First-principles data

| Compound | Case | Method | Result |
|---|---|---|---|
| intermediate of the gas-phase silylation Ta((CH3)3CN)(N(CH3)2)3 + SiHCl3 → Ta((CH3)3CN)(N(CH3)2)2(SiCl3) + HN(CH3)2 | spin multiplicity 1, reacting bonds limited to the existing Ta-N and the new H-N | ωB97X-D3(BJ) | separation of the hydrogen and nitrogen atoms between which the reaction forms a bond 1.02 Å; Mayer bond index of the H-N bond that the reaction creates 0.94 |
| transition state of the gas-phase protolysis Ti(N(CH3)2)4 + (CH3)3CNH2 → Ti((CH3)3CNH)(N(CH3)2)3 + HN(CH3)2 | singlet pathway | ωB97X-D3(BJ) | length of the developing hydrogen–nitrogen bond 1.25 Å; MBO(H···N) for the bond being formed 0.48 |
| the product complex of the gas-phase protolysis Sb(N(CH3)2)3 + N2H4 → Sb(N(CH3)2)2(NH2NH) + HN(CH3)2 | singlet | ωB97X-D3(BJ) | separation of the hydrogen and nitrogen atoms between which the reaction forms a bond 1.01 Å; Mayer bond index of the H-N bond that the reaction creates 0.96 |
| the product complex of the gas-phase protolysis Co(Me-amd)2 + HCl → Co(Me-amd)Cl + HMe-amd | quartet; HMe-amd: N,N'-dimethylacetamidine, Me-amd: N,N'-dimethylacetamidinate | ωB97X-D3(BJ) | separation of the hydrogen and nitrogen atoms between which the reaction forms a bond 1.02 Å; Mayer bond index of the H-N bond that the reaction creates 0.91 |